We ran DFT (r2SCAN) on Ca2IrCu (P4/mmm) and found that its DOS at the Fermi level (SOC included) is 0.28 per eV per atom and its atomisation energy per atom including spin-orbit effects is 3.72 eV per atom.